Simulation summary

Task: estimate the PBE result for GdLuN₂ in R-3m.
Answer: shear elastic modulus 120.5 GPa and Young's modulus 288 GPa

Task: estimate the r2SCAN result for Tm₆MnBi₂ in P-62m.
Answer: shear elastic modulus 34 GPa and Young's modulus 86 GPa

Q: What does PBE give for TbTaB₄ in P6/mmm?
A: The shear elastic modulus is 212 GPa and the Young's modulus is 485 GPa.

Q: What does r2SCAN give for Lu₄Al₂O in I4/mmm?
A: The shear elastic modulus is 45 GPa and the Young's modulus is 113 GPa.

Q: What does PBE give for CsCl-type HoRh?
A: The shear elastic modulus is 37 GPa and the Young's modulus is 100 GPa.

Task: estimate the r²SCAN+rVV10 result for B1 TlCl.
Answer: shear elastic modulus 7 GPa and Young's modulus 18 GPa
Experiment gives TlCl (CsCl type, Pm-3m) a shear modulus of 9.24 GPa (300 K, Hill average from single-crystal constants, ultrasonic pulse). Experiment gives TlCl (Pm-3m) a Young's modulus of 24 GPa.

Task: estimate the r2SCAN result for BaCo₂Si₂ in I4/mmm.
Answer: shear elastic modulus 53 GPa and Young's modulus 130 GPa

Task: estimate the r2SCAN result for TiCoB3 in Cmcm.
Answer: shear elastic modulus 229 GPa and Young's modulus 539 GPa

Q: What does r2SCAN give for RbGdSe₂ in R-3m?
A: The shear elastic modulus is 24 GPa and the Young's modulus is 59 GPa.

Task: estimate the r²SCAN+rVV10 result for NaLiB₂O₄ in I-4.
Answer: shear elastic modulus 98 GPa and Young's modulus 246 GPa

Task: estimate the r²SCAN+rVV10 result for RbAuF₄ in I4/mcm.
Answer: shear elastic modulus 8 GPa and Young's modulus 22 GPa

Task: estimate the r²SCAN+rVV10 result for BaAuSb in P63/mmc.
Answer: shear elastic modulus 32 GPa and Young's modulus 79 GPa

Task: estimate the r2SCAN result for WC in Pm-3m.
Answer: shear elastic modulus 135 GPa and Young's modulus 353 GPa
Experimentally, WC (P-6m2) has a shear modulus of 265 GPa and a Young's modulus of 708.04 GPa (ceramic, hot-pressed).

Task: estimate the r2SCAN result for Ni₃PtH in Pm-3m.
Answer: shear elastic modulus 87 GPa and Young's modulus 231 GPa

Task: estimate the r2SCAN result for Gd2AuGe in Amm2.
Answer: shear elastic modulus 40 GPa and Young's modulus 103 GPa

Q: What does r2SCAN give for CsCl-type LuAu?
A: The shear elastic modulus is 41 GPa and the Young's modulus is 109 GPa.

Task: estimate the PBE result for TaB in Pnma.
Answer: shear elastic modulus 211.9 GPa and Young's modulus 510 GPa

Q: What does PBE give for rock-salt YSe in Fm-3m?
A: The shear elastic modulus is 30 GPa and the Young's modulus is 80 GPa.

Task: estimate the r2SCAN result for MgScSe2 in P-3m1.
Answer: shear elastic modulus 46 GPa and Young's modulus 114 GPa

Q: What does PBE give for hexagonal LiI?
A: The shear elastic modulus is 5.2 GPa and the Young's modulus is 14 GPa.
In the lab, LiI (NaCl structure, Fm-3m) shows a Young's modulus of 27.45 GPa (polycrystal, 298 K, Voigt-Reuss-Hill average of single-crystal constants, from single-crystal elastic constants). In the lab, LiI (rock salt, Fm-3m) shows a shear modulus of 10.89 GPa (single crystal, 295 K, Hill average of single-crystal constants, ultrasonic pulse).

Task: estimate the r2SCAN result for CaAuZn in Pnma.
Answer: shear elastic modulus 17 GPa and Young's modulus 46 GPa

Q: What does PBE give for cubic Laves phase HfMo₂?
A: The shear elastic modulus is 67 GPa and the Young's modulus is 181 GPa.

Task: estimate the PBE result for Sc₄Ni₅Ga₃ in Pm.
Answer: shear elastic modulus 32.4 GPa and Young's modulus 89 GPa

Task: estimate the r2SCAN result for CeIrPt2 in P4/mmm.
Answer: shear elastic modulus 71 GPa and Young's modulus 190 GPa